Simulation summary

Task: estimate the PBEsol result for the (0 0 1) surface of monoclinic Sr4Sn2Bi5 [P2/m] (9.9 Å slab).
Answer: work function φ 3.68 eV

Q: What does PBEsol give for Co_{Fe} (next to 8 Fe) in cubic Fe3Ir [Fm-3m] (on 1 of 24 sublattice sites)?
A: The ΔE_sub is 0.08 eV.

Q: What does PET-OMat-S (machine-learned potential) give for Pd_{Rh}^{0} in tetragonal MgRh2PdB [P4/mmm] (30-atom simulation cell, with respect to the elemental phases)?
A: The defect formation energy is -0.40 eV.

Q: What does PET-MAD-S 1.6 (machine-learned potential) give for monoclinic ordered Mg0.5Cd0.5S [Cm]?
A: The formation energy from the elements is -1.25 eV/atom.

Q: What does HSE12 give for Mg_{Zn} in cubic Y2ZnAl [Fm-3m] (on 1 of 8 sublattice sites)?
A: The D(E) averaged from about 0.4 eV below to about 0.4 eV above E_F is 0.425 states/eV per atom.

Task: estimate the HSE06 result for monoclinic Ba2Zn2SeS3 [Pm].
Answer: calculated electronic band gap 3.26 eV

Q: What does rVV10 give for a 2D slab of monoclinic Ge2Sb4STe7 [Pm] (1 ML)?
A: The formation energy from the elements is -0.06 eV/atom.

Task: estimate the AM05 result for the (0 0 1) surface of monoclinic TiGeO4 [P2_1/c] (7.4 Å slab) (remark: doubtful: it includes the strain energy of another functional's geometry).
Answer: γ_surf 1.23 J/m2

Task: estimate the r²SCAN result for monoclinic TiAl7 [P2/m].
Answer: D(E) averaged from about 0.4 eV below to about 0.4 eV above E_F 0.449 states/eV per atom

Q: What does HSE06 give for V_{Cu}^{0} (site 3 of 3) in monoclinic Cu3Zn [C2/m] (32-atom simulation cell, Zn-rich chemical potentials) (remark: doubtful: it includes the strain energy of another functional's geometry)?
A: The defect formation energy is 0.75 eV.

Task: estimate the LDA result for Pd substituting for Rh in NbRhNi4 [F-43m] (1 in 4).
Answer: D(E) averaged from about 0.4 eV below to about 0.4 eV above E_F 1.145 states/eV per atom

Task: estimate the r²SCAN result for the (10-10) surface of hexagonal La3PdGa3Ge2 [P-62m] (12.5 Å slab).
Answer: work function φ 2.50 eV

Q: What does vdW-DF give for Zn substituting for Ag in Fe2AgS3 [Cmce] (1 in 4) (remark: doubtful: it includes the strain energy of another functional's geometry)?
A: The ΔE_sub is -0.50 eV.

Task: estimate the r²SCAN result for the (10-11) surface of rhombohedral Nb3N2 [R-3c] (6.5 Å slab).
Answer: work function φ 3.27 eV

Task: estimate the PBEsol result for the (1 1 0) surface of tetragonal V5Se4 [I4/m] (6.5 Å slab).
Answer: D(E) averaged from about 0.2 eV below to about 0.2 eV above E_F 0.885 states/eV per atom, spin polarization P close to the Fermi level 41.09 % and largest atomic spin magnetic moment 0.911 μ_B

Task: estimate the PBEsol result for Ni_{Co} (site 2 of 2) in hexagonal MoCo6Al [P-6m2] (on 1 of 18 sublattice sites).
Answer: D(E) averaged from about 0.4 eV below to about 0.4 eV above E_F 1.212 states/eV per atom, spin polarization P close to the Fermi level -32.98 %, net spin magnetisation per cell 13.5 μ_B and largest atomic spin magnetic moment 0.995 μ_B

Task: estimate the r²SCAN+SOC result for the (11-20) surface of rhombohedral BaPdGe2 [R-3m] (4.3 Å slab) (remark: doubtful: it includes the strain energy of another functional's geometry).
Answer: γ_surf 0.76 J/m2

Task: estimate the r²SCAN result for a neutral As-on-In antisite (site 1 of 4) in In2Al2AsSb3 [Cm] (48-atom cell, from the pure elements).
Answer: defect formation energy 1.45 eV

Task: estimate the LDA result for Sc_{Y} in orthorhombic SrYCuS3 [Cmcm] (on 1 of 6 sublattice sites) (remark: doubtful: it includes the strain energy of another functional's geometry).
Answer: ΔE_sub 0.47 eV

Task: estimate the PBEsol result for V_{Hg}^{0} (site 1 of 2) in monoclinic Cd5Hg2Te7 [Cm] (42-atom simulation cell, with respect to the elemental phases).
Answer: defect formation energy 1.71 eV

Task: estimate the rev-vdW-DF2 result for In substituting for Tl in TlPdF3 [Pm-3m] (1 in 8) (remark: doubtful: it includes the strain energy of another functional's geometry).
Answer: ΔE_sub 0.36 eV

Q: What does PBEsol give for the (1 0 0) surface of double perovskite Sr2IrCuO6 (10.6 Å slab) (remark: not the ground state)?
A: The γ_surf is 1.01 J/m2.

Task: estimate the HSE06 result for the (010) surface of CaBiS2Br [C2/m] (6.0 Å film).
Answer: γ_surf 0.62 J/m2

Task: estimate the PET-OMat-S (machine-learned potential) result for the (1 1 0) surface of cubic MnRu2As [Fm-3m] (6.3 Å slab).
Answer: γ_surf 1.31 J/m2